amorphous InGaZnO4 of low density (5.53 g/cm³), Zn atom (bonded to 4 O and 1 H; to 4 O without the defect; 2.02 Å from the defect) at interstitial H (charge -1; as H on metal; nearest metals Ga at 1.6 Å, Zn at 2.0 Å, Ga at 2.6 Å, Zn at 3.1 Å and In at 3.2 Å) by DFT-r2SCAN (remark: such values missed their lab check; a learned potential made the glass; usually not the lowest form at this charge) -> C_Q (e²qQ/h) of ⁶⁷Zn -22.9 MHz, EFG asymmetry parameter η 0.21